Calculated properties

C1 Ni1 Ti1 (space group P-62m); DFT (PBEsol) (remark: doubtful); ρ(300 K) 96 uOhm cm
LaCoRh (space group Imma); r2SCAN meta-GGA (remark: not the ground state; without LO-TO splitting); highest phonon wavenumber at q = 0 (without LO–TO splitting) 236 1/cm